First-principles data

* hafnon (hafnium orthosilicate), substitutional La on the Hf site (LaHf), M_tot = 1 μ_B at q = 0, M_tot = 0 μ_B at q = -1: DD-r²SCAN (remark: the carrier changes its orbital on the way; such barriers missed their lab check, and real ones can be far lower) Marcus capture barrier (hole capture at charge -1) 0.00 eV
* HCOOH* → COOH* + H* on Ru(0001) with 3.1 nm⁻² of preadsorbed N,N'-dimethylacetamidinate, 1.59 nm² cell, Me-amd: N,N'-dimethylacetamidinate: optB88-vdW//rev-vdW-DF2 (remark: the same calculation in rev-vdW-DF2 missed its lab check on clean surfaces' barriers; any barrier to entering the layer is left out) energy of the transition state relative to the gas-phase reactant -0.09 eV
* zinc-blende Si0.5Ge0.5 [F-43m], defect pair of the Ge vacancy and the Si vacancy (VGe–VSi), an ordered alloy, charge +1, spin 1/2, about Cs symmetry, nucleus: Si with 4 Ge at 2.40 Å, 11.8 Å from the atom with the most spin: r²SCAN on HSE06 geometries (remark: rough, as it's sensitive to the k-mesh; the isotropic part lacks core polarization) isotropic ²⁹Si hyperfine coupling a -12.4 MHz, axial ²⁹Si hyperfine coupling b (A∥ = a + 2b) -1.12 MHz
* short-circuited metal-insulator-metal stack (metal: Ta(110), insulator: wurtzite ZnO(0001)), 8 cation layers, body-centred cubic Ta strained to fit the film, single domain: r²SCAN+rVV10 (remark: not checked against measurements; an electrode reconstructed; an interface reacted; a band edge is near the Fermi level in r2SCAN+rVV10, so carriers may spill into the film) out-of-plane polarization in the film's middle as a share of the bulk's 102 %
* MoO2Br2 adsorbed on tetragonal MoSi2(110) with mixed Mo/Si termination: rev-vdW-DF2 zero-point energy change on adsorption 0.02 eV, net Bader charge on the adsorbate -1.90 e, work function change on adsorption (one adsorbate per 1.25 nm²) 0.56 eV, highest harmonic wavenumber of the adsorbate 681 cm-1
* solid Pt(C11H21N2)(allyl) (C11H21N2 has SMILES CC(=CC(C)=NC(C)C)[N-]C(C)C), molecular crystal, space group P21/c, 4 formula units per primitive cell, hypothetical packing copied from the Pd analogue: PBE0-D4//rev-vdW-DF2 (remark: the same calculation in rev-vdW-DF2 missed its lab check on differences between like compounds) static sublimation energy (no vibrations) 105.7 kJ/mol, sublimation enthalpy at 298 K (estimated as the static energy minus 2RT) 100.8 kJ/mol, D4 dispersion part of the static sublimation energy 119.4 kJ/mol
* O vacancy defect near the polar-face SiO2/4H-SiC interface, model no. 3, 0.8 Å into the amorphous SiO2 from interface 1, the Si face (0001) of 4H-SiC against SiO2, site bonded to 2 Si: TASK (remark: one site in one model; one charge is only metastable; the carrier is trapped on other atoms nearby; the same calculation in HSE06 missed its lab check) transition level above valence band of 4H-SiC (0/-1) 3.30 eV
* rutile SnO2 [P42/mnm], F on O's site next to N on O's site, charge +1, spin 1/2, about C2v symmetry, nucleus: F with 3 Sn at 2.16 to 2.24 Å, part of the defect, 2.66 Å from the atom with the most spin: DD-PBE0 on HSE06 geometries isotropic ¹⁹F hyperfine coupling a -32.4 MHz, axial ¹⁹F hyperfine coupling b (A∥ = a + 2b) 2.99 MHz, net spin on the atom (in its Voronoi cell) -0.003 electrons
* bare Mo(110), surface Mo atom (bonded to H and 10 Mo, and to Si of the adsorbate; level with the adsorbate-free surface's top heavy atom; one of 2 alike) beside intact adsorbed SiH3(NMe2), coverage 0.89 per nm²: RPBE ΔSCF on r²SCAN+rVV10 geometries (remark: its lab check passed, but had no case like this; at best metastable, as a reacted form is lower) core-level Mo 3d5/2 binding energy (from the Fermi level, calibrated to one measured line) 227.64 eV, core-level Mo 3d5/2 binding-energy shift (relative to the substrate's own line) -0.25 eV
* a shorted capacitor of polar (Pca21) Hf0.5Zr0.5O2 (001) between Mo(110) electrodes, 8 cation planes thick, ordered alloy, bcc Mo strained to fit the film, abrupt single-domain model, polarization counted from cubic fluorite, with Hf in place of all the outermost cations at its top interface, polarized toward the top interface, planes counted from the interface that the polarization points away from: r²SCAN+rVV10 (remark: not checked against measurements) density of states at the Fermi level in cation plane 7 0.0088 per eV per cation, density of states at the Fermi level in cation plane 8 0.16 per eV per cation
* silanol-terminated SiO2(101) in the α-cristobalite structure, αOH = 4.9 OH/nm² (single silanols only), reaction O-Mn(iPr-amd)* + NH3 → O-Mn(NH2)* + HiPr-amd (co-reactant's ligand exchange; following O-H* + Mn(iPr-amd)2 → O-Mn(iPr-amd)* + HiPr-amd; the grafted Mn is bonded to one O and one OH of the surface; iPr-amd = N,N'-diisopropylacetamidinato), lateral cell area of 1.63 nm²: rev-vdW-DF2//r²SCAN+rVV10 (remark: not checked against measurements) adsorption energy before reaction (negative if bound) -0.83 eV, reaction energy (from the separated reactants to the separated products, at the best site found) 0.79 eV, reaction energy (from the separated reactants to the adsorbed products, before desorption) -0.02 eV
* gaseous AlH(NEtMe), name: (ethylmethylamido)hydridoaluminium: binary-encounter-Bethe (BEB) theory on Hartree-Fock orbitals with an ωB97M-V threshold (remark: this method missed its lab check) peak total electron-impact ionization cross section 14.0 Å²
* Si substituting for Cu at the coincidence interface of Al-terminated θ-CuAl2(001) with Ti(0001), one solute atom per 1.08 nm², matched at 3:15 surface cells, rotated by 15°, Ti strained by 0.1% and -3.6%: PBEsol (remark: the same calculation in r2SCAN missed its lab check; an idealized interface, with no sites tried inside the Ti; the partner has distorted; the interface was relaxed in a higher electronic state; the conductor would break within itself first; the fracture surfaces are metastable) Rice-Wang change in the work of separation per solute atom (negative if embrittling) (solute on the Ti fracture surface) 0.70 eV
* amorphous InGaZnO4 with no adsorbates, band of the symmetric Zn-O stretch of O bonded to Al and three Zn (mixed with the motion of the slab's own bonds; one mode per cell) at the reacting site before the step AlMe2* → AlMe* + Me* (earlier: AlMe3 monomer dissociates at its bond to Me), A_cell = 1.2 nm²: PBEsol (remark: not checked against measurements; one small patch, and a learned potential made the glass; less sure, as it couples to atoms that were held; rough, from few k-points) infrared intensity (per cell, summed over both in-plane directions) 100 km/mol
* Ga dangling bond with three N back-bonds plus an added Cl atom near the interface between SiO2 and the polar faces of Al0.25Ga0.75N, 0.5 Å from interface 1 on the Al0.25Ga0.75N side, metal-face Al0.25Ga0.75N(0001) in contact with SiO2: HSE06 (remark: one site in one model; shallow levels aren't counted; a lower structure may be missing; the passivant also bonds to other atoms) stable charge across the gap of Al0.25Ga0.75N 0.00 e
* amorphous 3:2:1 indium-gallium-zinc oxide, In atom (bonded to 4 O; to 5 O without the defect; 1.98 Å from the defect) at an O vacancy (charge 0; the missing O was bonded to 3 In; nearest metals In at 1.7 Å, In at 2.0 Å, In at 2.3 Å, Ga at 3.0 Å and Ga at 3.5 Å): r2SCAN (remark: such values missed their lab check, which had only other elements; a learned potential made the glass; the sign means little, as η is near 1) quadrupole coupling C_Q of ¹¹⁵In -122 MHz, field-gradient asymmetry η 0.96
* h-BN-like AlN with 33.3% Y substitution on the cation sublattice, layers constrained to be planar, -1% biaxial strain relative to the wurtzite phase's (0001) plane, one Al32Y16N48 SQS cell: r2SCAN (remark: not checked against measurements) energy relative to the wurtzite film 385.8 meV per formula unit
* bare monoclinic HfO2(001), Ru atom (bonded to 4 O, and to O of the surface) of intact adsorbed RuO4, coverage 0.95 per nm²: PBEsol ΔSCF on r²SCAN+rVV10 geometries (remark: not checked against measurements; the surface is metastable, as it has a lower form; a bond of the surface opens; less sure, as electrons probably drifted into a level that the hole pulls down; less sure for a transition metal in a compound) core-level Ru 3d5/2 binding-energy shift (relative to Ru bonded to 4 O in gaseous RuO4) -4.20 eV
* α-Al2O3 [R-3c], Y on Al's site next to a vacancy of Al, charge 0, spin 1/2, about C1 symmetry, nucleus: Al with 6 O at 1.86 to 1.97 Å, part of the defect, 3.64 Å from the atom with the most spin: r²SCAN on HSE06 geometries (remark: a lower, rearranged state exists) quadrupole coupling eQVzz/h of ²⁷Al 4.83 MHz, net spin on the atom (in its Voronoi cell) 0.000 electrons
* 4H-SiC [P63mc], vanadium (V, which isn't a vacancy) on Si's site next to a vacancy of C, 4H polytype, charge +1, spin 1, on the hexagonal site of C and the hexagonal site of Si, about C3v symmetry, nucleus: Si with 4 C at 1.86 to 1.90 Å, 3.09 Å from the atom with the most spin, mean of 6 alike: PBEsol on HSE06 geometries net spin on the atom (in its Voronoi cell) 0.009 electrons
* V_O + N near the interface of amorphous HfO2 on single-layer WS2, within non-crystalline HfO2, 1.1 Å from interface no. 1: HISS (remark: one site in one model; the defect moves or rebonds away from this site; a lower structure may be missing; not checked against measurements) passivation reaction energy (negative if exothermic) exchanging atoms with N2 molecules (Fermi level at mid-gap of monolayer WS2) 2.79 eV, passivation reaction energy (negative if exothermic) from NH3, releasing 3/2 H2 (Fermi level at mid-gap of monolayer WS2) 4.01 eV
* RhH(PF3)4 adsorbed on Rh(111) with a precoverage of 1.9 PF3 nm⁻², lateral cell area: 1.57 nm²: rev-vdW-DF2 net Bader charge on the adsorbate -0.45 e, work function change on adsorption 0.26 eV, highest harmonic wavenumber of the adsorbate 1231 cm-1
* cubic yttria, defect pair of substitutional F on the O site and substitutional Si on the Y site (FO–SiY), charge state -2, at the Y site coordinated by 6 O at 2.25–2.33 Å: r2SCAN Bader charge of O (one atom 5.7 Å from the defect's centre) -1.46 e
* reactant complex (RC) of the protolysis Al(CH3O)(CH3)2(g) + CH3OH(g) → Al(CH3O)2(CH3)(g) + CH4(g), spin singlet: r²SCAN-D4//ωB97X-D3(BJ) (remark: not checked against measurements) enthalpy at 298 K relative to the separated reactants -84.8 kJ/mol
* amorphous gallium zinc oxide with an atomic Ga:Zn ratio of 2:1, Ga atom (bonded to 4 O; 3.71 Å from the defect) at interstitial H (charge -1; as H on metal; nearest metals Ga at 1.6 Å, Zn at 1.8 Å, Ga at 2.9 Å, Ga at 3.2 Å and Zn at 3.2 Å): r2SCAN (remark: such values missed their lab check; a learned potential made the glass; usually not the lowest form at this charge) quadrupole coupling C_Q of ⁷¹Ga 11.2 MHz, field-gradient asymmetry η 0.52
* transition state for the gas-phase ligand-exchange reaction SiCl3CH3 + Al(CH3)3 → SiCl2(CH3)2 + Al(CH3)2Cl, singlet PES: ωB97X-D3(BJ) Al-Cl distance (forming bond) 2.28 Å, Al-Cl Mayer bond order (forming bond) 0.60
* orthorhombic Hf0.5Zr0.5O2(100) slab supported on non-crystalline SiO2, Zr atom (bonded to 1 H at 1.88 Å and 8 O at 2.11 to 2.62 Å; bonded to the added H; 4.0 Å into the orthorhombic Hf0.5Zr0.5O2 from the interface) at interstitial H (charge -1; 4.2 Å into the orthorhombic Hf0.5Zr0.5O2 from the interface) in a stack: PBEsol ΔSCF on HSE06 geometries (remark: atoms' shifts narrowly missed their lab check; one small model of the interface; the alloy is an ordered stand-in) core-level Zr 3d binding-energy shift (relative to the mean line inside the orthorhombic Hf0.5Zr0.5O2 without the defect) -0.41 eV, initial-state part of the Zr 3d shift (relative to the mean line inside the orthorhombic Hf0.5Zr0.5O2 without the defect) -0.22 eV, final-state (screening) part of the Zr 3d shift (relative to the mean line inside the orthorhombic Hf0.5Zr0.5O2 without the defect) -0.19 eV
* amorphous In-Zn oxide (In:Zn = 2:1), O atom (bonded to 3 In and 1 Zn; 3.95 Å from the defect) at interstitial H (charge -1; as H on metal; nearest metals In at 1.8 Å, In at 2.1 Å, In at 2.4 Å, Zn at 3.0 Å and Zn at 3.1 Å): LAK on r²SCAN geometries (remark: such values missed their lab check; a learned potential made the glass; usually not the lowest form at this charge) quadrupole coupling C_Q of ¹⁷O -3.25 MHz
* diamond cubic silicon [Fd-3m], defect pair of a substitutional Pt impurity and a substitutional S impurity (PtSi–SSi), charge -2, C1 symmetry, atom: the defect's S, with 2 Si as neighbours: r2SCAN bond angle Si-S-Si 125 degrees
* In on As's site near the interface of HfO2 on In-terminated InAs(001), 8.2 Å into the InAs from interface 1, the upper cation-terminated (001) face of InAs against HfO2, at a site bonded to 4 In: TASK (remark: one site in one model; one charge is only metastable; includes a wider rearrangement of the stack; its depth differs with its charge; the same calculation in HSE06 missed its lab check) transition level above valence band of InAs (+4/+3) -0.21 eV
* wurtzite ZnO [P63mc], Ag on Zn's site next to Si on Zn's site, charge +1, atom: Si with 4 O at 1.63 to 1.67 Å, part of the defect: PBEsol ΔSCF on r²SCAN geometries (remark: such values missed their lab check; the frozen core may make Si's shifts 10 to 20% too large) core-level Si 2p binding-energy shift (relative to Si on Zn's site at charge +2) -0.48 eV
* Ta2AlC [P6_3/mmc], F_i diffusion, fastest diffusion direction, in the (001) plane, p(HF) = p(H2) = 1 bar, assuming a dilute solution and no compound formation: r²SCAN+rVV10 + harmonic transition-state theory on rescaled r²SCAN geometries and vibrations (remark: not checked against measurements; one saddle of the network is mostly a move of host atoms, with an assumed prefactor) log10 of the permeability in atoms/(m s) (100 °C) -7.4, log10 of the permeability in atoms/(m s) (400 °C) 3.8, log10 of the permeability in atoms/(m s) (800 °C) 9.1